Within r2SCAN+rVV10 on rescaled PBEsol geometries, atomic chlorine adsorbed on the (0001) surface of Ru (space group P6_3/mmc) (Cl adsorbed in an fcc hollow at the close-packed B-type step ({111}-like microfacet) and coordinated to 2 edge and 1 terrace Ru, one adsorbate per 8.1 Å of step, unreconstructed stepped (01-19) surface, alternating A- and B-type steps, average terrace width 10.5 Å) (remark: not checked against measurements) is found to have an energy relative to its best terrace site of -0.23 eV. Atomic fluorine adsorbed on the (111) surface of Cu (space group Fm-3m) (non-reconstructed (332) vicinal, 11.7 Å terraces separated by close-packed type-B steps with triangular microfacets, F at the step in 2-fold coordination with edge Cu, F–F spacing 7.6 Å along the step) was studied in PBEsol (remark: not checked against measurements), where its energy relative to its best terrace site equals -0.32 eV. Within PBEsol, atomic sulfur adsorbed on the (111) surface of Ag (space group Fm-3m) (step-bound S* with 1 Ag(foot), 2 Ag(edge) and 2 Ag(terrace) as bonded neighbors, 1 S* per 8.6 Å of close-packed B step (triangular microfacet), unreconstructed vicinal (332), 13.2 Å terraces) (remark: not checked against measurements) is found to have an energy relative to its best terrace site of -0.23 eV. Adsorbed atomic S on the (111) surface of Ni (space group Fm-3m) (unreconstructed, with the B step (close-packed, with a triangular microfacet), on the vicinal (332) surface with terraces 11.3 Å wide, one S per 7.3 Å of step, with S at the step, bonded to 1 Ni of the step's foot, 2 Ni of the step's edge and 2 Ni of the terrace) was studied in r2SCAN+rVV10 on rescaled PBEsol geometries (remark: not checked against measurements; a single point with large forces left, so relaxing it would change the energy), where its energy relative to its best terrace site equals -0.36 eV. Within PBEsol, atomic carbon adsorbed on the (110) surface of Mo (space group Im-3m) (surface: vicinal (5 4 -1) (no reconstruction), step-edge direction: [1-11], terrace width: 11.5 Å, coverage: 1 C per 8.1 Å of step, adsorption site: step, coordination: 2 Mo (step edge) + 2 Mo (terrace)) (remark: not checked against measurements) is found to have an energy relative to its best terrace site of 0.04 eV.